Calculated properties

crystal & case & theory & Al-N distance (bond that the reaction forms) [Å] & Al-N Mayer bond order (bond that the reaction forms) \\
\hline
transition state of the gas-phase ligand exchange Ru(Me-amd)2(CO)2 + AlCl3 → Ru(Me-amd)Cl(CO)2 + Al(Me-amd)Cl2 & singlet path, step 1 of 2; Me-amd: N,N'-dimethylacetamidinate & ωB97X-D3(BJ) & 1.89 & 0.73 \\